1. As dangling bond (backed by two Ga and one As) with S in place of the As near the interface of Al2O3 on As-terminated GaAs(001), 1.2 Å deep in GaAs, measured from interface 2, its As-terminated (001) bottom face adjoining Al₂O₃: HSE06 (remark: one site in one model; not checked against measurements) passivation reaction energy (negative if exothermic) exchanging atoms with orthorhombic S8 and grey As (Fermi level at mid-gap of GaAs) -0.21 eV